amorphous In-Ga-Zn oxide (In:Ga:Zn = 2:3:1), O atom (bonded to 1 In and 3 Ga; 3.83 Å from the defect) at interstitial H (charge -1; as H on metal; nearest metals Ga at 1.5 Å, Ga at 2.5 Å, Ga at 2.7 Å, In at 2.9 Å and In at 3.2 Å) | HSE06 on r²SCAN geometries (remark: such values missed their lab check; a learned potential made the glass; usually not the lowest form at this charge) | ¹⁷O NMR quadrupolar coupling parameter C_Q 4.69 MHz
non-crystalline InGaZnO4 formed by cooling at 270 kelvin per picosecond, O atom (bonded to 1 In, 1 Ga and 2 Zn; 2.87 Å from the defect) at an O vacancy holding one H (charge -1; as H on metal; the missing O was bonded to 1 In, 1 Ga and 2 Zn; nearest metals Ga at 1.7 Å, Zn at 1.9 Å, In at 2.1 Å, Zn at 2.2 Å and Zn at 3.4 Å) | DFT (r2SCAN) (remark: such values missed their lab check; a learned potential made the glass; metals trap two of the electrons, and in HSE06 such forms are almost never as stable as charge +1) | ¹⁷O NMR quadrupolar coupling parameter C_Q 3.25 MHz | EFG asymmetry parameter η 0.73
a-In-Zn-O (cation ratio In:Zn = 1:2), O atom (bonded to 2 In and 2 Zn; 3.12 Å from the defect) at an O vacancy holding one H (charge +1; as H on metal; the missing O was bonded to 3 Zn; nearest metals Zn at 1.7 Å, Zn at 1.8 Å, Zn at 2.7 Å, Zn at 2.9 Å and Zn at 3.2 Å) | LAK on r²SCAN geometries (remark: such values missed their lab check; a learned potential made the glass) | ¹⁷O NMR quadrupolar coupling parameter C_Q -1.69 MHz
a-In-Zn-O (cation ratio In:Zn = 1:1), O atom (bonded to 2 In and 2 Zn at 1.97 to 2.20 Å), defect-free, quenched sample 7 | LAK on r²SCAN geometries (remark: such values missed their lab check; a learned potential made the glass) | ¹⁷O NMR quadrupolar coupling parameter C_Q -2.02 MHz
amorphous Ga-Zn oxide (Ga:Zn = 2:1), O atom (bonded to 3 Ga at 1.86 to 1.95 Å), defect-free, quenched sample 8 | LAK on r²SCAN geometries (remark: such values missed their lab check; a learned potential made the glass) | ¹⁷O NMR quadrupolar coupling parameter C_Q 6.64 MHz
amorphous InGaZnO_x (In/Ga/Zn molar ratio 3/2/1), O atom (bonded to 3 In at 2.03 to 2.11 Å), defect-free, quenched sample 8 | LAK on r²SCAN geometries (remark: such values missed their lab check; a learned potential made the glass) | ¹⁷O NMR quadrupolar coupling parameter C_Q 5.69 MHz
amorphous InGaZnO_x (In/Ga/Zn molar ratio 2/1/1), O atom (bonded to 2 In, 1 Ga and 1 Zn; to 1 In, 1 Ga and 1 Zn without the defect; 2.54 Å from the defect) at an O vacancy with one H 3.7 Å away (charge -1; as H on metal; the missing O was bonded to 1 In, 1 Ga and 1 Zn; the metals nearest to the vacant site are In at 2.2 Å, In at 2.6 Å, Ga at 3.3 Å, Zn at 3.6 Å and Ga at 3.8 Å) | LAK on r²SCAN geometries (remark: such values missed their lab check; a learned potential made the glass; it may ionize in a larger cell; metals trap two of the electrons, and in HSE06 such forms are almost never as stable as charge +1; includes a lasting rearrangement of the glass) | ¹⁷O NMR quadrupolar coupling parameter C_Q -3.26 MHz
amorphous Ga-Zn oxide (Ga:Zn = 5:1), O atom (bonded to 3 Ga; 3.53 Å from the defect) at an O vacancy (charge 0; the missing O was bonded to 3 Ga; nearest metals Ga at 1.2 Å, Ga at 1.7 Å, Ga at 2.6 Å, Ga at 3.1 Å and Ga at 3.1 Å) | LAK on r²SCAN geometries (remark: such values missed their lab check; a learned potential made the glass; includes a lasting rearrangement of the glass) | ¹⁷O NMR quadrupolar coupling parameter C_Q 4.92 MHz